TiN(111) with a full monolayer of O at the next-layer N lattice sites and 1/3 ML H bonded to O, H2O adsorbed on a full inhibitor layer of trimethoxy(propyl)silane (bound by Si(nPr)(OMe)3 + H* → SiC5H13O2* + CH4O; 1.8 per nm²), lateral cell area 1.62 nm², under 10 Pa of gas by transition-state theory on r2SCAN+rVV10 (remark: this method missed its lab check on layers' densities and losses) → log10 of the equilibrium fractional coverage by the intact molecule, ignoring reactions (250 °C) -5.1
dried amorphous SiO$_2$ surface exposing strained Si sites (free OH density 1.4 nm⁻²), bis(ethylbenzene)molybdenum adsorbed, lateral cell area 1.45 nm², under 10 Pa of gas by transition-state theory on HSE06-D3(BJ)//r2SCAN+rVV10 (remark: not checked against measurements; one patch of a glass that a learned potential made; the slab has a lower form) → log10 of the equilibrium fractional coverage by the intact molecule, ignoring reactions (250 °C) -5.6
HfO$_2$ (amorphous, bare surface), tricarbonyl(trimethylenemethane)ruthenium adsorbed, lateral cell area 1.19 nm², under 10 Pa of gas by transition-state theory on optB88-vdW//r2SCAN+rVV10 (remark: not checked against measurements; one patch of a glass that a learned potential made; the adsorbed molecule has a nearly broken bond) → log10 of the equilibrium fractional coverage by the intact molecule, ignoring reactions (250 °C) -4.3
bare Ru(0001), bis(cyclopentadienyl)dimethylhafnium adsorbed on a full inhibitor layer of acetylacetone (enol) (bound by Hacac → C5H7O2* + ½ H2; 2.5 per nm²), 1.57 nm² cell, gas at 10 Pa by transition-state theory on r2SCAN+rVV10 (remark: not checked against measurements; with estimated vibrations) → log10 of the equilibrium fractional coverage by the intact molecule, ignoring reactions (250 °C) -5.7